Simulation summary

Within scalar-relativistic Hartree-Fock, an isolated neutral Al–Fe atom pair (lowest-energy state found, with respect to the isolated atoms) (remark: not checked against measurements) is found to have a potential energy of interaction with the atoms 1 Å apart of 62.13 eV, a potential energy of interaction with the atoms 1.1 Å apart of 40.60 eV, a potential energy of interaction with the atoms 1.2 Å apart of 26.93 eV, a potential energy of interaction with the atoms 1.3 Å apart of 18.54 eV, a potential energy of interaction with the atoms 1.4 Å apart of 13.19 eV and a potential energy of interaction with the atoms 1.5 Å apart of 9.625 eV.

An O atom (bonded to 1 In and 3 Zn; 2.73 Å from the defect) (the higher in coupling of 2 such) at an O vacancy holding two H (charge 0; as two H on metals; the missing O was bonded to 2 In and 2 Zn; nearest metals Zn at 1.9 Å, Zn at 2.3 Å, In at 2.4 Å, In at 2.6 Å and Zn at 2.7 Å) in amorphous In-Zn oxide (In:Zn = 1:3) was studied in r2SCAN (remark: such values missed their lab check; a learned potential made the glass; includes a lasting rearrangement of the glass), where its nuclear quadrupole coupling constant C_Q of ¹⁷O equals 1.20 MHz and its quadrupole asymmetry parameter η equals 0.55.

Within harmonic transition-state theory on RPBE//rev-vdW-DF2, the reaction Al(CH3CH(CH2)CH3)3I* + TaI4* → Al(CH3CH(CH2)CH3)2I* + Ta(CH3CH(CH2)CH3)I4* on Al-terminated Al3Ta(110) (remark: a lower path, on which other bonds change too, may exist; further bonds break past the saddle) is found to have a log10(k_f/s⁻¹) at 200 °C, per site at unit coverages of -19.0, a log10(k_f/s⁻¹) at 300 °C, per site at unit coverages of -13.6, a log10(k_f/s⁻¹) at 400 °C, per site at unit coverages of -9.8 and a log₁₀(k_−1/s⁻¹), reverse step, per site with θ = 1 for each reacting adsorbate, T = 300 °C of -2.0.

gaseous Co(C2Me2)(CO)(NO) (name: (2-butyne)(carbonyl)(nitrosyl)cobalt) was studied in PBE0-D3(BJ)//ωB97X-D3(BJ) (remark: not checked against measurements; the double hybrid and the other functionals disagree), where its VEA equals 0.41 eV and its adiabatic EA equals 0.64 eV.

the reaction Ru(Me-amd)* → Ru* + Me-amd* on Ru/Si-terminated CsCl-type RuSi(110) (Me-amd: N,N'-dimethylacetamidinate) was studied in r2SCAN+rVV10//rev-vdW-DF2 (remark: this method puts whole depositions too far uphill), where its reaction energy with each species adsorbed separately equals 0.12 eV.

the gas-phase reaction SiH2(CH3)2 → SiH(CH3)2 + H was studied in optB88-vdW//PBE0-D3(BJ) (remark: not checked against measurements), where its ΔH_298K of reaction equals 381.5 kJ/mol.

the gas-phase reaction SbFCl2 → SbCl2 + F was studied in a collision-limit estimate on r2SCAN-D4//PBE0-D3(BJ) (remark: not checked against measurements), where its log10 of an upper bound on the high-pressure rate constant in s⁻¹ at 200 °C equals -33.1, its log10 of an upper bound on the high-pressure rate constant in s⁻¹ at 300 °C equals -24.4 and its log10 of an upper bound on the high-pressure rate constant in s⁻¹ at 400 °C equals -18.3.

Within optB88-vdW//rev-vdW-DF2, the reaction CHCCHCHCC* → CCCHCHCC* + H* on Mo(111) (remark: the same calculation in rev-vdW-DF2 missed its lab check) is found to have an energy barrier for the surface reaction from the adsorbed initial state of 0.58 eV.